Crystal  Theory  Ti spin magnetic moment m_s [Bohr magnetons]
L10 RhTi  r2SCAN+rVV10  0.26